crystal & space group & functional & result \\
\hline
C14H11Cl3N4O2 & P-1 & r2SCAN+rVV10 & electron effective mass along an axis tilted 16 degrees from [10$\bar{1}$] 10 m0; electron effective mass m$_{e}$* (19° off the b-axis) 12 m0; electron effective mass along an axis tilted 5 degrees from [1$\bar{1}$1] 21 m0 \\
monoclinic C$_{2}$H$_{4}$N$_{12}$ & P2$_{1}$/c & r2SCAN+rVV10 & elastic constant C$_{46}$ 1.4 GPa \\